Crystal, Case, Theory, Remark, Segregation energy from interstitial solution in bulk silicon to the energetically most favourable site (negative if bound) [eV]
interstitial H at the Σ3 (111)[1-10] symmetric tilt grain boundary in diamond-cubic Si, "q = -1, boundary area per solute 1.16 nm²", r²SCAN, not checked against measurements; no finite-size charge correction, -0.19